Simulation summary

compound, system, method, ⁶⁹Ga quadrupolar coupling constant C_Q [MHz], η, Voronoi spin population of the atom [electrons], p-orbital spin population in the atom's PAW sphere [electrons], d-orbital spin population in the atom's PAW sphere [electrons]
wurtzite gallium(III) nitride, "substitutional As on the N site neighboring substitutional Ca on the Ga site, charge 0, spin 1/2, about C3v symmetry, nucleus: Ga with 4 N at 1.94 to 1.95 Å, 4.52 Å from the atom with the most spin, mean of 6 alike", hybrid DFT (HSE06), 3.34, 0.25, 0.001, 0.001, 0.001